Computed values

hybrid DFT (HSE06) gives the zinc-hafnium pair (Zn<sub>Ga</sub>–Hf<sub>In</sub>) in monoclinic InGaZnO<sub>4</sub> (P2/m) (chemically ordered cations, lowest-energy relaxed structure in each charge state) (remark: the supercell may bias an open shell's anisotropy; not checked against measurements) a transition level above the valence band top at a hydrostatic volume change of -1.5% (+1/0) of 0.399 eV, a transition level above the valence band top at a hydrostatic volume change of +1.5% (+1/0) of 0.466 eV, a transition level above the valence band top at -2% biaxial strain in the (001) plane (+1/0) of 0.489 eV, a transition level above the valence band top at +2% biaxial strain in the (001) plane (+1/0) of 0.341 eV, a transition level above the valence band top at -1% strain under uniaxial stress along [100] (+1/0) of 0.431 eV and a transition level above the valence band top at +1% strain under uniaxial stress along [100] (+1/0) of 0.439 eV.
PBEsol on r²SCAN geometries predicts that the recoil ejection of CH3 from the surface of α-cristobalite SiO2(101) with 2.4 OSiMe3 and 2.4 OH per nm² (surface-normal impulse toward the vacuum on all of CH<sub>3</sub>, linked to the slab by 1 C–Si bond, its C located 1.00 Å below the uppermost atom, 1.63 nm² cell at 0 K) (remark: not checked against measurements) has a frozen-atom removal energy (to take neutral CH3 far away with every atom frozen) of 4.58 eV.
r²SCAN+rVV10 gives MeOH adsorbed on chlorinated monoclinic HfO2(-111), with 2.3 terminal Cl and 6.9 bridging Cl per nm² (molecularly adsorbed at 0.76 per nm²) a deformation energy of the surface of 0.59 eV, a deformation energy of the adsorbate of 0.03 eV, an interaction energy of the deformed adsorbate and surface of -1.15 eV, a nonlocal dispersion term of the adsorption energy of -0.22 eV, a zero-point energy change on adsorption of 0.08 eV and a highest harmonic wavenumber of the adsorbate of 3451 cm-1.
r²SCAN+rVV10 predicts that the band of the Ge-H stretch of GeH bonded to three Si (one mode per cell) at the reacting site after the step AsH3(g) → AsH2* + H* (at neighbouring atoms of two dimers in one row (bare Si and bare Ge)) on clean Si(001)-2×1 (2.4 nm² cell) (remark: not checked against measurements; this method's intensities are noisy on Si and Ge, and weak ones by twofold or more; the product may have lower forms) has an infrared intensity (per cell, field normal to the surface) of 15 km/mol.
harmonic transition-state theory on r²SCAN+rVV10//rev-vdW-DF2 gives the reaction Mo(EtCp)* → Mo* + (EtCp)* on Mo(110) (remark: the same calculation in rev-vdW-DF2 missed its lab check on barriers) a log10 of the forward rate constant in s⁻¹ (200 °C) of 9.1, a log10 of the forward rate constant in s⁻¹ (300 °C) of 9.8, a log10 of the forward rate constant in s⁻¹ (400 °C) of 10.3 and a log10 of the backward rate constant in s⁻¹ (300 °C, per site at unit coverages) of 9.9.
r²SCAN ΔSCF on r²SCAN+rVV10 geometries gives a C atom (bonded to H, O and 2 C) of intact adsorbed iPrOH on Ru(0001), with a quarter layer of O in hcp hollows (2×2) (coverage 0.99 per nm²) (remark: not checked against measurements) a core-level C 1s binding-energy shift (relative to C bonded to H, O and 2 C in gaseous iPrOH, after adding the adsorbate-free surface's work function) of -0.60 eV, an initial-state part of the C 1s shift (relative to C bonded to H, O and 2 C in gaseous iPrOH, after adding the adsorbate-free surface's work function) of 1.47 eV and a final-state (screening) part of the C 1s shift (relative to C bonded to H, O and 2 C in gaseous iPrOH, after adding the adsorbate-free surface's work function) of -2.07 eV.
DFT (r2SCAN) gives gold diffusion by exchange with a vacancy in cubic TiN (Fm-3m) (substitutional on the N site, paired with V_N) (remark: not checked against measurements) a solute-vacancy binding energy (positive if they attract) of 0.04 eV.
DFT (r2SCAN) gives C on Si's site next to O on N's site in β-Si3N4 (P63/m) (charge -1, C1 symmetry, atom: the defect's C, with 3 N and 1 Si as neighbours) an on-site force constant (stiffest axis, with all other atoms held) of 31.0 eV/Å², an on-site force constant (middle axis, with all other atoms held) of 22.5 eV/Å² and an on-site force constant (softest axis, with all other atoms held) of 20.6 eV/Å².
r²SCAN+rVV10 gives the reaction Cl* + H* → HCl(g) (recombinative desorption) at a threefold atom at the trench's edge and the dimer atom that it bears (Ga-Cl and As-H) on otherwise bare β2(2×4)-reconstructed GaAs(001) surface (2.55 nm² slab cell) (remark: not checked against measurements) a reaction energy (to the separated products) of 1.43 eV, a reaction energy (to the adsorbed products, before desorption) of 1.10 eV and a desorption energy of the gaseous product of 0.33 eV.
one-shot HSE06 on r²SCAN+rVV10 orbitals and geometries predicts that a Pca2_1 ZrO<sub>2</sub> (011) slab in vacuum (8 cation layers) (polar axis [001], H<sub>2</sub>O-covered surfaces (2 H<sub>2</sub>O/38 Å² each)) (remark: the same calculation in r2SCAN+rVV10 missed its lab check; includes the effect of the field from its faces' net charge; it may have no barrier to the lower form; rough, as the bare film leaves this phase; only metastable) has an energy change from the bare film (per H2O taken up, negative if favorable) of -0.986 eV.
HSE06 (partly with r²SCAN force constants) + T-matrix and Boltzmann transport gives cadmium on the indium site (Cd<sub>In</sub>) in cubic InP (F-43m) (-1 charge state, 1 × 10²⁰ defects per cm³, excluding phonon scattering by free carriers) (remark: the same calculation in r2SCAN missed its lab check on dopants that give free carriers) a mean phonon-defect scattering rate from the mass change alone (0.5 THz) of 2e-05 ns⁻¹, a mean phonon-defect scattering rate from the mass change alone (1 THz) of 0.00046 ns⁻¹, a mean phonon-defect scattering rate from the mass change alone (1.5 THz) of 0.0048 ns⁻¹, a mean phonon-defect scattering rate from the mass change alone (2 THz) of 0.042 ns⁻¹ and a mean phonon-defect scattering rate from the mass change alone (3 THz) of 0.063 ns⁻¹.
r²SCAN with HSE06 band edges predicts that manganese on the gallium site (Mn<sub>Ga</sub>) in α-Ga<sub>2</sub>O<sub>3</sub> (remark: not converged with the cell's size; less sure for a partly filled d or f shell; the carriers may be the host's own; a charge may not be stable; the host's gap may be too narrow; this method missed its lab check) has a transition level above valence band (+2/+1) of 0.41 eV and a transition level below conduction band (+2/+1) of 4.23 eV.
r²SCAN-D4//ωB97X-D3(BJ) predicts that the gas-phase ion-pair dissociation e⁻ + IrOBr<sub>2</sub> → IrOBr⁺ + Br⁻ + e⁻ (remark: not checked against measurements) has a thermochemical threshold energy at 0 K of 9.20 eV.
r²SCAN with a full core hole predicts that an O atom (neighbours Zn at 1.95 Å (which has 4 O), In at 2.08 Å (5 O), Ga at 2.15 Å (5 O), Zn at 2.18 Å (5 O)) in amorphous In-Ga-Zn-O (In:Ga:Zn = 2:1:2) (melt-quench model no. 2, without defects, 1 eV smearing, energy calibration from the experimental ZnO peak position) (remark: not checked against measurements; a learned potential made the glass) has a peak cross-section of the O K-edge absorption (1st of 4 peaks) of 0.78 Mb, a peak cross-section of the O K-edge absorption (2nd of 4 peaks) of 0.82 Mb, a peak cross-section of the O K-edge absorption (3rd of 4 peaks) of 0.76 Mb and a peak cross-section of the O K-edge absorption (4th of 4 peaks) of 0.39 Mb.